Calculations on F_O in amorphous In-Ga-Zn-O (In:Ga:Zn = 10:1:1) (relative to half a molecule each of F2 and O2, electron chemical potential at the CBM, O site with original nearest neighbours Ga at 1.86, 1.87 Å and Zn at 1.97 Å) with r²SCAN (remark: a learned potential made the glass; not checked against measurements; one site in one model) yield a formation energy (charge +1) of -1.50 eV.

With transition-state theory on optB88-vdW//r2SCAN+rVV10, we obtain for the reaction C6H5S* + H2 → PhSH + H* at a full inhibitor layer of benzenethiol (bound by PhSH + OH* → C6H5S* + H2O; 2.7 per nm²) on amorphous Al2O3 with 7.2 OH per nm² (1.11 nm² cell, gas at 10 Pa) (remark: r2SCAN+rVV10 missed its lab check on layers' densities and losses; a higher saddle may lie on the way; one patch of a glass that a learned potential made; the reference surface relaxed to a lower form; the slab has a lower form) a log10 of the reverse rate constant in s⁻¹ (250 °C) of 8.2 and a log10 of the reaction probability per collision (250 °C) of -16.5.

Calculations on a free-standing 1.35 nm thick (11-20) film of Ru [P63/mmc] (10 atomic layers, 300 K, current along [0001], by projection on atomic spheres) with r²SCAN (remark: magnetic here, unlike the bulk, perhaps spuriously; functionals differ widely on its moments) yield a share of the ballistic conductance (layer 1 from the top) of 12.6 %, a share of the ballistic conductance (layer 2 from the top) of 9.6 %, a share of the ballistic conductance (layer 3 from the top) of 9.5 %, a share of the ballistic conductance (layer 4 from the top) of 9.1 % and a share of the ballistic conductance (layer 5 from the top) of 9.2 %.

Calculations on the B step (close-packed, with a triangular microfacet) on the (111) surface of nickel disilicide (fluorite structure, unreconstructed, terrace ending in a whole Si-Ni-Si layer, one layer high, from the vicinal (110) surface with terraces 4.4 Å wide, third lowest-energy edge termination in PBEsol at midway chemical potentials, whose least coordinated atom is Si with 3 neighbours, with 1 more Si atom per period than the crystal and its terraces would have) with PBEsol (remark: the same calculation in r2SCAN+rVV10 missed its lab check) yield a step formation energy per period (chemical potentials midway between the pure elements' limits) of 1453 meV, a step formation energy per length (chemical potentials midway between the pure elements' limits) of 381.2 meV/Å, a step formation energy per period (Ni-rich, at pure Ni's chemical potential) of 1791 meV and a step formation energy per period (Si-rich, at pure Si's chemical potential) of 1115 meV.

With optB88-vdW//rev-vdW-DF2, we obtain for the elementary step CH3NCCH2* + * → CH2CNCH2* + H* on RuAl(100) with Al termination (remark: the same calculation in rev-vdW-DF2 missed its lab check; the barrier may be too low, as DFT didn't follow the whole path) an activation barrier from the adsorbed reactant of 1.01 eV and an energy of the transition state relative to the gas-phase reactant of -1.57 eV.

With r2SCAN+rVV10, we obtain for Na (single atom) / free-standing 1L h-BN with divacancy (at the site where it adsorbs) a Bader charge of Na of 0.89 e, a Hirshfeld moment of Na of 0.01 μB, a net spin moment of 1 μB and a shortest Na-N distance of 2.26 Å.

With PBEsol ΔSCF on r2SCAN geometries, we obtain for N on O's site next to Sn on In's site in bixbyite In2O3 [Ia-3] (charge 0, on the In site with 6 O at 2.18 Å, atom: In with 1 N at 2.12 Å and 5 O at 2.17 to 2.27 Å, 2.1 Å from the defect) (remark: such values missed their lab check, which had only other elements) a core-level In 3d binding-energy shift (relative to the same site in the perfect crystal) of -0.27 eV and a core-level In 3d binding-energy shift (relative to the mean over In's sites in the perfect crystal) of -0.26 eV.

With PBEsol, we obtain for Ca-Ti co-doped wurtzite AlN with 8.33% Ca and 8.33% Ti on the cation sites (no applied stress, one quasirandom Al40Ca4Ti4N48 supercell, single-domain homogeneous reversal by way of the h-BN-type structure) (remark: the same calculation in r2SCAN+rVV10 missed its lab check; real films switch at far lower fields) an intrinsic coercive field from the path's steepest slope (forward) of 20.1 MV/cm and an intrinsic coercive field from the path's steepest slope (backward) of 19.1 MV/cm.

With scalar-relativistic MP2, we obtain for an isolated pair of neutral Ge and Lu atoms (lowest electronic state found, head-on collision, by centre-of-mass energy) (remark: not checked against measurements) a distance of closest approach (at 1 eV) of 1.959 Å, a distance of closest approach (at 3 eV) of 1.834 Å, a distance of closest approach (at 10 eV) of 1.622 Å, a distance of closest approach (at 30 eV) of 1.386 Å and a distance of closest approach (at 100 eV) of 1.120 Å.

With a collision-limit estimate on ωB97M(2)//PBE0-D3(BJ), we obtain for the gas-phase reaction [AlEtCl2]2 → 2 AlEtCl2 (remark: not checked against measurements) a log10 of an upper bound on the high-pressure rate constant in s⁻¹ (200 °C) of 5.8, a log10 of an upper bound on the high-pressure rate constant in s⁻¹ (300 °C) of 8.3 and a log10 of an upper bound on the high-pressure rate constant in s⁻¹ (400 °C) of 10.0.

Calculations on InMe3 adsorbed on β-Si3N4(0001) with 6.0 F and 6.0 NH per nm² (not dissociated, surface concentration 0.67E14 cm-2) with r2SCAN+rVV10 yield a shortest bond from adsorbate In to surface F of 2.49 Å and a largest change in In-C bond length on adsorption of 0.018 Å.

Calculations on an isolated slab with 6 metal-atom layers built from bulk ferroelectric Pca21 Hf0.5Zr0.5O2 in the (100) orientation (polar axis c, Hf and Zr in alternate planes, 1×2 cell, bare, doped with 1 Ge for Hf per 51 Å² cell, dopants in the middle layers) with r2SCAN+rVV10 (remark: not checked against measurements; includes the doped film's leaving its phase) yield a mean effective coordination number of Ge of 4.0, a mean bond length of Ge of 1.783 Å, a mean Bader charge of Ge of 2.46 e and a mean change in the bond vectors far from the dopants of 0.27 Å.

Calculations on the reaction [C5H9O2]* + Ru(tmm)(CO)3 → [C5H9O2]Ru(tmm)(CO)2* + CO (Ru(tmm)(CO)3 = tricarbonyl(trimethylenemethane)ruthenium) at a full inhibitor layer of pivalic acid (bound by tBuCOOH → C5H9O2* + ½ H2; 3.9 per nm²) on TiN(100) (clean surface) (simulation cell cross-section 1.78 nm²) with optB88-vdW//r2SCAN+rVV10 (remark: not checked against measurements; from a constrained structure, not a true saddle; its electronic state is in doubt; the reference layer relaxed to a lower form) yield an activation barrier (from the adsorbed state) of 9.08 eV.

Calculations on the fcc Cu(111) / Al3-terminated C15 Al2Ca(111) junction (stack given from the bottom upwards, 19:4 matched surface cells, coherency strain up to 1.2%, azimuthal misorientation 23° between successive crystals' close-packed rows) with r²SCAN (remark: this method missed its lab check; an idealized interface; a layer is distorted or partly rebuilt) yield a work of adhesion (between the lower Cu and the upper Al2Ca) of 2.53 J/m².

With PBEsol, we obtain for Sc-doped polar orthorhombic ZrO2 (Pca2₁) with Sc on 6.25% of cation sites and charge-compensating vacancies on 1.56% of O sites ((001) layer biaxially strained by 0%, one Zr30Sc2O63 quasirandom cell, no configurational averaging) (remark: not checked against measurements) a lattice constant a of 5.246 Å, a lattice constant b of 5.050 Å and a lattice constant c of 5.081 Å.

Calculations on Mn segregated at the Σ5 (310)[001] symmetric tilt grain boundary in fcc Ir (one segregated atom for every 0.94 nm² of boundary) with RPBE (remark: only its sign in r2SCAN was checked against measurements) yield a Rice-Wang change in the work of separation per solute atom (negative if embrittling) (solute at its most stable site on either fracture surface) of -0.46 eV.

With r²SCAN, we obtain for an O atom (bonded to 1 In and 2 Ga; to 2 In and 2 Ga without the defect; 3.23 Å from the defect) at an O vacancy (charge 0; the missing O was bonded to 2 In, 1 Ga and 1 Zn; nearest metals In at 1.8 Å, In at 1.9 Å, Ga at 2.2 Å, Zn at 2.5 Å and Ga at 3.6 Å) in amorphous oxide with a metal composition of In:Ga:Zn = 1:3:2 (remark: such values missed their lab check; a learned potential made the glass) a quadrupole coupling C_Q of ¹⁷O of 5.30 MHz and a field-gradient asymmetry η of 0.35.

With HISS, we obtain for V_O defect in the interface region of a-HfO2 on a-InGa3Zn2O8 (0.1 Å into the amorphous HfO2 from interface 2, total charge +2, reaction: H in the O vacancy + H on a nearby anion → the vacancy + H2) (remark: one path at one site in one model; an end point may not be fully relaxed; the reactants have a lower arrangement; not checked against measurements) a forward barrier of 0.47 eV.

With r2SCAN-D4//ωB97X-D3(BJ), we obtain for Cl⁻ production by DEA to gas-phase SiCl2(PH3) with SiCl(PH3) as the neutral fragment (remark: not checked against measurements) a thermochemical threshold energy at 0 K of 0.46 eV.

With HSE06 on r2SCAN geometries, we obtain for an In atom (bonded to 5 O; 3.97 Å from the defect) at interstitial H (charge -1; as H on metal; nearest metals Zn at 1.6 Å, Zn at 1.7 Å, Ga at 2.7 Å, Zn at 3.1 Å and In at 3.1 Å) in amorphous InGaZnO4 with a low mass density of 5.24 g cm⁻³ (remark: such values missed their lab check, which had only other elements; a learned potential made the glass; usually not the lowest form at this charge) a quadrupole coupling C_Q of ¹¹⁵In of -364 MHz.

With HSE06 (relaxed in HSE06), we obtain for the V_O-2H complex in a-InGaZnO with In:Ga:Zn = 1:1:4 (remark: a learned potential made the glass; not checked against measurements; a larger cell would probably lower r2SCAN's barrier at some sites) a standard deviation over sites of the lowest single-hop barrier (charge 0, from two H on metals to H2) of 0.32 eV.

With binary-encounter-Bethe (BEB) theory on Hartree-Fock orbitals with an ωB97M-V threshold, we obtain for gaseous TaCl5(C2H4) (name: pentachloro(ethylene)tantalum) (remark: not checked against measurements; Hartree-Fock's electronic state may differ from DFT's) a peak total electron-impact ionization cross section of 23.2 Å² and an electron energy at the peak of the ionization cross section of 74 eV.

With r²SCAN, we obtain for the Σ79 (10 7 3)[-111] symmetric tilt grain boundary in bcc Mo (remark: not checked against measurements) a work of separation of 4.34 J/m².

With PBEsol, we obtain for selenium impurity at the CSL Σ9 (221)[1-10] symmetric tilt boundary in fcc copper (one segregated atom for every 0.77 nm² of boundary) (remark: the same calculation in r2SCAN missed its lab check) a segregation energy from a substitutional site in bulk Cu (negative if bound) (most stable site) of -0.56 eV.